Computed values

1. monoclinic Ag$_2$In$_2$TeSe$_3$ (space group C2), Co incorporated on the In sublattice: r²SCAN+rVV10 with HSE06 band edges no. of unpaired electrons for defect charge 0 4, no. of unpaired electrons for defect charge -1 3
2. monoclinic Ta$_3$SBr$_7$ (space group Cm), O incorporated on the Br sublattice, 4b site (0.18, 0.25, 0.27): r²SCAN+rVV10 with HSE06 band edges no. of unpaired electrons for defect charge +1 0.00, no. of unpaired electrons for defect charge 0 1, no. of unpaired electrons for defect charge -1 0.00
3. triclinic copper zinc indium sulfide (CuZn$_3$InS$_5$) (space group P1), N incorporated on the S sublattice, Wyckoff position 1a (0.37, 0.41, 0.8): r²SCAN with HSE06 band edges (remark: further charges may be stable) no. of unpaired electrons for defect charge 0 1, no. of unpaired electrons for defect charge -1 0.00
4. monoclinic BaBi$_2$B$_4$O$_{10}$ (space group P2$_1$/c), Sn incorporated on the Bi sublattice, crystallographic site 4e, x/a = 0.27, y/b = 0.65, z/c = 0.63: r²SCAN with HSE06 band edges no. of unpaired electrons for defect charge +1 0.00, no. of unpaired electrons for defect charge 0 1, no. of unpaired electrons for defect charge -1 0.00
5. hexagonal Sr$_3$Co(CN)$_3$ (space group P6$_3$/m), Co-site vacancy: r²SCAN with HSE06 band edges (remark: further charges may be stable) no. of unpaired electrons for defect charge +3 0.00, no. of unpaired electrons for defect charge +2 1, no. of unpaired electrons for defect charge +1 0.00
6. tetragonal strontium bismuth oxide (Sr$_4$Bi$_2$O) (space group I4/mmm), Bi-site vacancy: r²SCAN+rVV10 with HSE06 band edges (remark: By its imaginary polar vibration the perfect crystal would distort at 0 K, and these numbers are for the undistorted form) no. of unpaired electrons for defect charge +2 1, no. of unpaired electrons for defect charge +1 0.00
7. spinel Mg$_2$GeO$_4$, interstitial H atom: r²SCAN with HSE06 band edges no. of unpaired electrons for defect charge +1 0.00, no. of unpaired electrons for defect charge 0 1, no. of unpaired electrons for defect charge -1 0.00
8. spinel Sn$_3$N$_4$ (space group Fd$\bar{3}$m), Ga incorporated on the Sn sublattice, Wyckoff position 8a (0.12, 0.12, 0.12): r²SCAN with HSE06 band edges no. of unpaired electrons for defect charge +3 2, no. of unpaired electrons for defect charge -1 0.00
9. BaGeTeO6 (space group P312), Sb on Te's site: r²SCAN with HSE06 band edges (remark: further charges may be stable) no. of unpaired electrons for defect charge 0 1, no. of unpaired electrons for defect charge -1 0.00
10. In2TeO6 (space group P321), C on O's site, site 6g at 0.09 0.21 0.22: r²SCAN with HSE06 band edges (remark: further charges may be stable) no. of unpaired electrons for defect charge +4 0.00, no. of unpaired electrons for defect charge +3 1, no. of unpaired electrons for defect charge +2 0.00, no. of unpaired electrons for defect charge 0 0.00
11. SrNb2O4 (space group Pbcm), O vacancy, site 4d at 0.49 0.65 0.25: r²SCAN with HSE06 band edges no. of unpaired electrons for defect charge 0 0.00, no. of unpaired electrons for defect charge -1 1, no. of unpaired electrons for defect charge -2 0.00
12. monoclinic NaVO$_2$F$_2$ (space group P2$_1$), F on the O site, Wyckoff position 2a (0.41, 0.51, 0.86): r²SCAN with HSE06 band edges (remark: further charges may be stable; Its formation energy is below zero at every Fermi level, so either the crystal takes up this defect in bulk, or a competing phase that would limit it isn't listed) no. of unpaired electrons for defect charge +1 0.00, no. of unpaired electrons for defect charge 0 1
13. chalcopyrite AgAlS2 (space group I-42d), Cl on S's site: r²SCAN with HSE06 band edges no. of unpaired electrons for defect charge +1 0.00, no. of unpaired electrons for defect charge 0 1, no. of unpaired electrons for defect charge -1 0.00
14. tetragonal Sr$_3$BN$_3$ (space group P4/mmm), N-site vacancy, 1c lattice site at (0.5, 0.5, 0) in reduced coordinates: r²SCAN with HSE06 band edges (remark: further charges may be stable) no. of unpaired electrons for defect charge +2 1, no. of unpaired electrons for defect charge +1 0.00
15. tetragonal Mg$_2$TiO$_4$, Ti-site vacancy: r²SCAN with HSE06 band edges (remark: further charges may be stable) no. of unpaired electrons for defect charge -2 2, no. of unpaired electrons for defect charge -3 1, no. of unpaired electrons for defect charge -4 0.00
16. trigonal strontium magnesium nitride (SrMg$_2$N$_2$) (space group P$\bar{3}$m1), La incorporated on the Sr sublattice: r²SCAN with HSE06 band edges (remark: further charges may be stable) no. of unpaired electrons for defect charge +1 0.00, no. of unpaired electrons for defect charge 0 1
17. beta-GeSe$_2$, Ge-site vacancy, crystallographic site 4e, x/a = 0.17, y/b = 0.15, z/c = 0.28: r²SCAN+rVV10 with HSE06 band edges (remark: further charges may be stable) no. of unpaired electrons for defect charge +2 0.00, no. of unpaired electrons for defect charge +1 1, no. of unpaired electrons for defect charge 0 0.00, no. of unpaired electrons for defect charge -2 0.00
18. bixbyite In$_2$O$_3$, Mg incorporated on the In sublattice, 24d site (0.28, 0, 0.25): r²SCAN with HSE06 band edges no. of unpaired electrons for defect charge 0 1, no. of unpaired electrons for defect charge -1 0.00
19. trigonal Bi$_2$Ge$_2$Se$_5$ (space group P$\bar{3}$m1), Se-site vacancy, Wyckoff 2d, x = 1/3, y = 2/3, z = 0.41: r²SCAN+rVV10 with HSE06 band edges (remark: further charges may be stable; By its imaginary polar vibration the perfect crystal would distort at 0 K, and these numbers are for the undistorted form) no. of unpaired electrons for defect charge +2 0.00, no. of unpaired electrons for defect charge +1 1, no. of unpaired electrons for defect charge 0 0.00
20. HfS2 (space group R-3m), Nb on Hf's site: r²SCAN+rVV10 with HSE06 band edges no. of unpaired electrons for defect charge +1 0.00, no. of unpaired electrons for defect charge 0 1, no. of unpaired electrons for defect charge -1 2
21. HP2-SiS2 (space group P21/c), N on S's site, site 4e at 0.41 0.14 0.58: r²SCAN with HSE06 band edges no. of unpaired electrons for defect charge +1 0.00, no. of unpaired electrons for defect charge 0 1, no. of unpaired electrons for defect charge -1 0.00
22. HgBeS2 (space group I-42d), interstitial Be: r²SCAN with HSE06 band edges no. of unpaired electrons for defect charge +2 0.00, no. of unpaired electrons for defect charge +1 1, no. of unpaired electrons for defect charge 0 0.00
23. bixbyite Y$_2$O$_3$, Ba incorporated on the Y sublattice, Wyckoff position 8a (0, 0, 0): r²SCAN with HSE06 band edges (remark: further charges may be stable) no. of unpaired electrons for defect charge 0 1, no. of unpaired electrons for defect charge -1 0.00
24. monoclinic gallium aluminum nitride (GaAl$_3$N$_4$) (space group Cm), C incorporated on the N sublattice, Wyckoff position 2a (0.44, 0, 0.76): r²SCAN with HSE06 band edges no. of unpaired electrons for defect charge +2 3, no. of unpaired electrons for defect charge +1 2, no. of unpaired electrons for defect charge 0 1, no. of unpaired electrons for defect charge -1 0.00